rev-vdW-DF2 run on tetragonal WSi2(112) slab with Si termination and a CH3 adsorbate layer, slab cell with a surface area of 1.24 nm² (remark: not checked against measurements; the surface itself rearranges; may be far too high, as forms that rebuild the surface were set aside) finished: mean adsorption energy (per adsorbate, negative for favorable adsorption) at a surface density of 10.5 nm⁻² = -1.96 eV
rev-vdW-DF2 run on adlayer of cymene on Ru(0001), 1.59 nm² cell, cymene: p-cymene (remark: not checked against measurements; a forced packing, past saturation) finished: mean adsorption energy (per adsorbate, negative for favorable adsorption) at a surface density of 2.5 nm⁻² = -1.34 eV
RPBE//rev-vdW-DF2 run on Si-terminated CoSi2(111) with an adlayer of NH3, slab cell with a surface area of 1.12 nm² (remark: not checked against measurements; at best metastable in rev-vdW-DF2) finished: mean adsorption energy (per adsorbate, negative for favorable adsorption) at a surface density of 5.4 nm⁻² = 0.11 eV
optB88-vdW//rev-vdW-DF2 run on CO-covered Ni-terminated δ-Ni2Si(100), indexed with b < a < c, slab cell with a surface area of 1.05 nm² (remark: not checked against measurements; at best metastable in rev-vdW-DF2; a forced packing, past saturation) finished: mean adsorption energy (per adsorbate, negative for favorable adsorption) at a surface density of 15.3 nm⁻² = -0.58 eV
rev-vdW-DF2 run on Al-terminated Al3Ti(110) with an adlayer of NH3, slab cell with a surface area of 1.4 nm² (remark: not checked against measurements) finished: mean adsorption energy (per adsorbate, negative for favorable adsorption) at a surface density of 0.7 nm⁻² = -0.83 eV, mean adsorption energy (per adsorbate, negative for favorable adsorption) at a surface density of 2.9 nm⁻² = -0.69 eV, mean adsorption energy (per adsorbate, negative for favorable adsorption) at a surface density of 4.3 nm⁻² = -0.62 eV
optB88-vdW//rev-vdW-DF2 run on AlF adlayer on the Al/Rh-terminated RhAl(110) surface, slab cell with a surface area of 1.01 nm² (remark: not checked against measurements) finished: mean adsorption energy (per adsorbate, negative for favorable adsorption) at a surface density of 1.0 nm⁻² = -2.82 eV, mean adsorption energy (per adsorbate, negative for favorable adsorption) at a surface density of 4.0 nm⁻² = -2.83 eV, mean adsorption energy (per adsorbate, negative for favorable adsorption) at a surface density of 5.9 nm⁻² = -2.81 eV, mean adsorption energy (per adsorbate, negative for favorable adsorption) at a surface density of 7.9 nm⁻² = -2.77 eV, mean adsorption energy (per adsorbate, negative for favorable adsorption) at a surface density of 9.9 nm⁻² = -2.63 eV, mean adsorption energy (per adsorbate, negative for favorable adsorption) at a surface density of 10.9 nm⁻² = -2.50 eV
r2SCAN+rVV10//rev-vdW-DF2 run on adlayer of tmeda on Al/Ni-terminated NiAl(110), 0.94 nm² cell, tmeda: tetramethylethylenediamine (remark: not checked against measurements) finished: mean adsorption energy (per adsorbate, negative for favorable adsorption) at a surface density of 1.1 nm⁻² = -1.57 eV, mean adsorption energy (per adsorbate, negative for favorable adsorption) at a surface density of 2.1 nm⁻² = -1.19 eV
optB88-vdW//rev-vdW-DF2 run on an adlayer of CH3 on Co/Si-terminated CoSi(100), 1.17 nm² cell (remark: not checked against measurements; the surface itself rearranges; lies above a mixture of thinner and denser layers in rev-vdW-DF2) finished: mean adsorption energy (per adsorbate, negative for favorable adsorption) at a surface density of 12.8 nm⁻² = -1.10 eV
rev-vdW-DF2 run on layer of adsorbed PF3 on the Si-terminated IrSi(011) slab (axes labelled so that b < a < c), slab cell with a surface area of 1.57 nm² (remark: not checked against measurements) finished: mean adsorption energy (per adsorbate, negative for favorable adsorption) at a surface density of 4.4 nm⁻² = -1.15 eV, mean adsorption energy (per adsorbate, negative for favorable adsorption) at a surface density of 5.1 nm⁻² = -1.10 eV
RPBE//rev-vdW-DF2 run on CH3 adlayer on the Si/Ti-terminated Ti5Si3(0001) surface, slab cell with a surface area of 1.44 nm² (remark: not checked against measurements; the surface itself rearranges; at best metastable in rev-vdW-DF2; its magnetic state may differ from rev-vdW-DF2's; the program warned about an electronic state) finished: mean adsorption energy (per adsorbate, negative for favorable adsorption) at a surface density of 12.5 nm⁻² = -0.70 eV
r2SCAN+rVV10//rev-vdW-DF2 run on C6H6(ads) layer on C49-TiSi2(021) (Si-term., a < c < b), slab cell with a surface area of 1.9 nm² (remark: not checked against measurements; the surface itself rearranges; at best metastable in rev-vdW-DF2; a forced packing, past saturation) finished: mean adsorption energy (per adsorbate, negative for favorable adsorption) at a surface density of 3.2 nm⁻² = -0.28 eV
rev-vdW-DF2 run on an adlayer of AlF on Al/Ir-terminated IrAl(110), 1.02 nm² cell (remark: not checked against measurements) finished: mean adsorption energy (per adsorbate, negative for favorable adsorption) at a surface density of 1.0 nm⁻² = -3.17 eV, mean adsorption energy (per adsorbate, negative for favorable adsorption) at a surface density of 3.9 nm⁻² = -3.12 eV, mean adsorption energy (per adsorbate, negative for favorable adsorption) at a surface density of 5.9 nm⁻² = -3.09 eV, mean adsorption energy (per adsorbate, negative for favorable adsorption) at a surface density of 7.8 nm⁻² = -2.99 eV, mean adsorption energy (per adsorbate, negative for favorable adsorption) at a surface density of 9.8 nm⁻² = -2.87 eV, mean adsorption energy (per adsorbate, negative for favorable adsorption) at a surface density of 10.8 nm⁻² = -2.74 eV
r2SCAN+rVV10//rev-vdW-DF2 run on NO adlayer on the N-terminated ε-TaN(10-11) surface, slab cell with a surface area of 1.12 nm² (remark: not checked against measurements) finished: mean adsorption energy (per adsorbate, negative for favorable adsorption) at a surface density of 4.5 nm⁻² = -3.99 eV
RPBE//rev-vdW-DF2 run on W(110) slab with an AlCl adsorbate layer, slab cell with a surface area of 1.14 nm² (remark: not checked against measurements; lies above a mixture of thinner and denser layers in rev-vdW-DF2) finished: mean adsorption energy (per adsorbate, negative for favorable adsorption) at a surface density of 3.5 nm⁻² = -2.55 eV, mean adsorption energy (per adsorbate, negative for favorable adsorption) at a surface density of 5.3 nm⁻² = -2.57 eV, mean adsorption energy (per adsorbate, negative for favorable adsorption) at a surface density of 11.4 nm⁻² = -2.07 eV
RPBE//rev-vdW-DF2 run on an adlayer of iPr-dad on Al/Co-terminated CoAl(110), 1.6 nm² cell, iPr-dad: 1,4-diisopropyl-1,4-diazabutadiene (remark: not checked against measurements; a forced packing, past saturation) finished: mean adsorption energy (per adsorbate, negative for favorable adsorption) at a surface density of 2.5 nm⁻² = 1.35 eV
optB88-vdW//rev-vdW-DF2 run on AlF* on Al-terminated γ-TiAl(110), slab cell with a surface area of 1.37 nm² (remark: not checked against measurements; at best metastable in rev-vdW-DF2; lies above a mixture of thinner and denser layers in rev-vdW-DF2) finished: mean adsorption energy (per adsorbate, negative for favorable adsorption) at a surface density of 11.0 nm⁻² = -1.85 eV
rev-vdW-DF2 run on adlayer of dmbd on Al-terminated RuAl(100), 1.61 nm² cell, dmbd: 2,3-dimethylbutadiene (remark: not checked against measurements; a forced packing, past saturation) finished: mean adsorption energy (per adsorbate, negative for favorable adsorption) at a surface density of 3.7 nm⁻² = -0.89 eV, mean adsorption energy (per adsorbate, negative for favorable adsorption) at a surface density of 4.3 nm⁻² = -0.49 eV
r2SCAN+rVV10//rev-vdW-DF2 run on Mo(321) slab with a CH3 adsorbate layer, slab cell with a surface area of 1.11 nm² (remark: the surface itself rearranges) finished: mean adsorption energy (per adsorbate, negative for favorable adsorption) at a surface density of 12.6 nm⁻² = -1.83 eV, mean adsorption energy (per adsorbate, negative for favorable adsorption) at a surface density of 13.5 nm⁻² = -1.71 eV
rev-vdW-DF2 run on adlayer of 1,5-cyclooctadiene on the Rh(111) surface, 1.57 nm² cell, cod: 1,5-cyclooctadiene (remark: not checked against measurements; a forced packing, past saturation) finished: mean adsorption energy (per adsorbate, negative for favorable adsorption) at a surface density of 3.8 nm⁻² = -1.14 eV, mean adsorption energy (per adsorbate, negative for favorable adsorption) at a surface density of 4.5 nm⁻² = -0.11 eV
RPBE//rev-vdW-DF2 run on Ir(211) slab with a CH3 adsorbate layer, slab cell with a surface area of 1.09 nm² finished: mean adsorption energy (per adsorbate, negative for favorable adsorption) at a surface density of 0.9 nm⁻² = -2.18 eV, mean adsorption energy (per adsorbate, negative for favorable adsorption) at a surface density of 3.7 nm⁻² = -2.07 eV, mean adsorption energy (per adsorbate, negative for favorable adsorption) at a surface density of 5.5 nm⁻² = -1.86 eV, mean adsorption energy (per adsorbate, negative for favorable adsorption) at a surface density of 6.4 nm⁻² = -1.79 eV, mean adsorption energy (per adsorbate, negative for favorable adsorption) at a surface density of 8.2 nm⁻² = -1.65 eV, mean adsorption energy (per adsorbate, negative for favorable adsorption) at a surface density of 9.1 nm⁻² = -1.53 eV
optB88-vdW//rev-vdW-DF2 run on Si-terminated TaSi2(10-12) with an adlayer of CO, slab cell with a surface area of 1.53 nm² (remark: not checked against measurements; at best metastable in rev-vdW-DF2; lies above a mixture of thinner and denser layers in rev-vdW-DF2) finished: mean adsorption energy (per adsorbate, negative for favorable adsorption) at a surface density of 11.8 nm⁻² = -0.74 eV
RPBE//rev-vdW-DF2 run on Ni(111) slab with a N(CH3)3 adsorbate layer, slab cell with a surface area of 0.85 nm² (remark: not checked against measurements) finished: mean adsorption energy (per adsorbate, negative for favorable adsorption) at a surface density of 1.2 nm⁻² = 0.00 eV, mean adsorption energy (per adsorbate, negative for favorable adsorption) at a surface density of 2.4 nm⁻² = 0.31 eV
rev-vdW-DF2 run on an adlayer of NO on Ni/Si-terminated NiSi(010) (axes b < a < c), 1.16 nm² cell (remark: not checked against measurements; at best metastable in rev-vdW-DF2) finished: mean adsorption energy (per adsorbate, negative for favorable adsorption) at a surface density of 13.9 nm⁻² = -1.47 eV
RPBE//rev-vdW-DF2 run on an adlayer of NO on Pt(111), 1.29 nm² cell (remark: a forced packing, past saturation) finished: mean adsorption energy (per adsorbate, negative for favorable adsorption) at a surface density of 13.2 nm⁻² = -0.48 eV, mean adsorption energy (per adsorbate, negative for favorable adsorption) at a surface density of 14.8 nm⁻² = -0.09 eV